Computed values

Within HISS, gallium vacancy near the heterointerface of pseudomorphic Al0.25Ga0.75N grown on GaN(0001) (4.2 Å inside GaN from its N-polar (000-1) interface with Al0.25Ga0.75N (interface 2), bonded to 4 N) (remark: one site in one model; shallow levels aren't counted; the defect moves or rebonds away from this site; includes a wider rearrangement of the stack; a broken-symmetry spin state) is found to have a stable charge state at the VBM of GaN of 4 e and a q(E_F = E_CBM), GaN of -3 e.
Within DFT-r2SCAN, fluorine-doped α-Ga2O3 (R-3c), 2.08% O-site substitution, 1.3×10²¹ cm⁻³ (periodic charge-neutral doping, pristine r2SCAN lattice constants, SOC not included) (remark: not checked against measurements) is found to have a number of free electrons donated by each dopant atom of 1.
The vacancy–H complex (V_Te–H_i) in sphalerite-type cadmium telluride (ground-state structure at each charge state q) was studied in DFT-HSE06 (remark: not checked against measurements), where its change in defect formation energy at -1.5% volumetric strain under hydrostatic deformation, charge state -1, Fermi level at the VBM equals -153 meV, its strain-induced change in formation energy of the defect in charge state -1 with the Fermi level at the valence band maximum, most favourable orientation, (001) biaxial strain of -2% equals -394 meV and its strain-induced shift in formation energy for the lowest-energy defect orientation, uniaxial stress along [110], -1% strain, q = -1, E_F = E_VBM equals -121 meV.
Within r2SCAN+rVV10, a loss peak (mostly the O-H stretch of hydrogen-bonded OH bonded to two Al) in the infrared difference spectrum (after less before, reacting groups only, field normal to the surface, 20 cm-1 line width) of the step O-SiMe3* + Al2Me6 → O-Al2Me5* + SiMe4 (earlier: SiMe3(NMe2) binds at O-H and loses NMe2 as HNMe2) on hydroxyl-covered (0001) face of alpha-Al2O3 with 15.3 bridged OH groups/nm² (cell covering 1.4 square nanometres) (remark: such values missed their lab check in r2SCAN+rVV10; the product may have lower forms) is found to have an ω_harm of 3861 cm⁻¹.
Within rev-vdW-DF2, an ordered monolayer of the phosphonic acid C6H7O3P (R-PO(OH)2 → RPO3H* + ½ H2, R = phenyl) on unmodified RuAl (110) surface (areal density 3.19 nm⁻², 2-molecule supercell) (remark: this kind of calculation missed its lab check; r2SCAN+rVV10's magnetism here may be an artefact; such changes were mostly too negative; a ring has leant over, and binds through its carbons) is found to have a work function change upon coating of -0.25 eV.
The band of the umbrella of CH3 bonded to C (6 modes per cell) at the reacting site after the step N-H* + Mo(NtBu)2(NMe2)2 → N-Mo(NtBu)2(NMe2)* + HNMe2 on (0001) surface of β-Si3N4 bearing 6.0 NH2 and 6.0 NH per square nanometer (cell covering 1.5 square nanometres) was studied in DFT-PBEsol (remark: not checked against measurements; the product may have lower forms; rough, from few k-points), where its integrated IR absorption intensity per cell, summed over both in-plane polarisations equals 56 km/mol.
Within DFT-HSE06, a vacant O site near the interface of the Hf0.5Zr0.5O2/SiO2 stack on the (001) face of Si (1.0 Å deep in a-SiO2 on the lower Si(001) face, interface 4, 2 Si neighbours) (remark: one site in one model; shallow levels aren't counted) is found to have a charge state of lowest formation energy over the whole Si band gap of 0.00 e.
SiH3SiHSiH3 adsorbed on Si-terminated NiSi2(111) precovered with 5.2 CH2CHCH2 per nm² (1.15 nm² cell) was studied in RPBE//rev-vdW-DF2 (remark: the same calculation in rev-vdW-DF2 missed its lab check on clean surfaces; the surface itself rearranges; the layer has a lower arrangement that the search missed; the search may have missed a lower arrangement of the layer), where its formation energy (reference species: SiH4(g), H2(g)) equals 2.39 eV and its adsorption energy penalty vs. the clean surface (positive = weaker binding) equals 2.41 eV.
Within DFT-r2SCAN, Cr-doped Cu Σ5 (310)[001] symmetric tilt grain boundary (fcc) (solute on the Cu site 1.6 Å away from the interface plane, boundary area of 0.81 nm² per solute atom) (remark: this method missed its lab check) is found to have a segregation energy relative to a substitutional site in bulk Cu (negative = favorable segregation) of -0.12 eV.
The Sc–vacancy complex (ScAl–VAl) in w-aluminum nitride (charge 0, spin 3/2, about Cs symmetry, nucleus: N with 3 Al at 1.87 to 1.89 Å, with the most spin, mean of 2 alike) was studied in r2SCAN on HSE06 geometries (remark: in a test radical the isotropic part was over 25% off the all-electron value), where its a_iso(¹⁴N) equals 16.8 MHz and its dipolar hyperfine coupling T of ¹⁴N (A∥ = A_iso + 2T) equals 11.3 MHz.
Within DFT-r2SCAN, an O atom (bonded to 2 In and 1 Zn; 2.70 Å from the defect) at interstitial H (charge +1; as a hydroxyl; nearest metals Zn at 2.4 Å, In at 2.6 Å, In at 2.7 Å, In at 3.0 Å and In at 3.1 Å) in amorphous In-Zn oxide (In:Zn = 5:1) (remark: not checked against measurements; a learned potential made the glass; without the cell's charged background, about 0.2 eV higher per unit of positive charge; with the core hole its sign may differ) is found to have an initial-state O 1s core-level shift (CLS) from the mean O binding energy in the defect-free film of -0.79 eV and an O 1s binding energy shift in the initial-state approximation, relative to the same atom without the defect of -0.03 eV.
Zr substituting for In (ZrIn) in zincblende indium phosphide in F-43m (ground-state structure at each charge state q) was studied in DFT-HSE06, where its relaxation volume at charge +1, Fermi level at the top of the valence band equals 3.5 Å³, its Ω_rel for q = +1 with E_F at the conduction-band minimum equals 17.7 Å³, its biaxial strain coefficient of the formation energy ((001) plane, tensile strain positive) in charge state +1, Fermi energy at the valence-band maximum equals -14 meV/% and its ∂E_form/∂ε for [110] uniaxial loading with free lateral relaxation, tensile strain positive, charge +1, Fermi energy at the VBM equals -7 meV/%.
Within r2SCAN+rVV10, the reaction Si-O + NH3 → Si-NH2 + H-O of one molecule with one Si-O bond in densified a-SiO2 (breaking one 1.64 Å bond, chosen for its low saddle-point energy, between an attacked Si with 4 O ligands and a leaving O linking 2 Si at an angle of 122°) (remark: barely checked against measurements; the glass is a bond-switching model; probably about 0.2 eV too low, to judge by coupled cluster on molecules) is found to have a saddle-point energy (isolated molecule + pristine glass taken as zero) of 0.52 eV and an activation energy E_a from the lowest-energy pre-reaction state at the bond of 0.92 eV.
the metathesis reaction AlF3 + BBr3 → AlBrF2 + BBr2F in the gas phase was studied in PBE0-D3(BJ)//ωB97X-D3(BJ) (remark: not checked against measurements), where its enthalpy of the singlet transition state for step 2 of 2 relative to the separated reactants at 298 K equals -74.7 kJ mol⁻¹.
Within DFT-r2SCAN, the Al–vacancy complex (AlZn–VZn) in sphalerite zinc selenide (charge state -1) (remark: such values missed their lab check, which had only other elements) is found to have a Se 3d initial-state CLS (binding-energy scale, perfect-crystal reference) of one atom at a distance of 1.3 Å from the defect centre of -0.65 eV, a Se 3d ΔBE (initial state, defective minus perfect crystal, 2-atom average at 3.0 Å from the defect center) of -1.06 eV, a Se 3d ΔBE (initial state, defective minus perfect crystal, 2-atom average at 3.1 Å from the defect center) of -0.01 eV, a Zn 2p ΔBE (initial state, defective minus perfect crystal, 2-atom average at 3.4 Å from the defect center) of -0.35 eV, a Zn 2p ΔBE (initial state, defective minus perfect crystal, 2-atom average at 3.5 Å from the defect center) of -0.41 eV and a Se 3d initial-state CLS (binding-energy scale, perfect-crystal reference) of one atom at a distance of 4.1 Å from the defect centre of -1.12 eV.
the aqueous [Te(C6H6O7)(OH)2(H2O)] complex (distorted octahedral, singlet, ligand bound by 1 alcohol O and 2 carboxyl O, protonated at carboxyl O ×2; ligand, in any protonation state: citrate) was studied in B3LYP-D4/C-PCM with no outer waters, where its max. harmonic vib. freq. equals 3831 cm⁻¹.